crystal  symmetry  system  functional  distance from the Sn atom to its nearest neighbour, O (charge 0) [Å]  displacement of the Sn atom from the lattice site (charge 0) [Å]  distance from the Sn atom to its nearest neighbour, O (charge -2) [Å]  displacement of the Sn atom from the lattice site (charge -2) [Å]
monoclinic ZrO2  P21/c  Sn on Zr's site  DD-RSH-CAM  2.03  0.06  2.14  0.16